First-principles data

crystal	symmetry	case	method	out-of-plane strain normal to (001) [%]
CoCu2S4Si	I-42m	+1.6% (001) biaxial strain	r2SCAN meta-GGA	-1.874
BaPbAl4Te8	P422	-1.5% biaxial strain in the (001) plane	DFT (PBE)	0.642